First-principles data

formula & symmetry & theory & electron effective mass [m_e] \\
\hline
Cd$_2$Zn$_4$S$_2$TeSe$_3$ & C2 & r2SCAN & 0.13 \\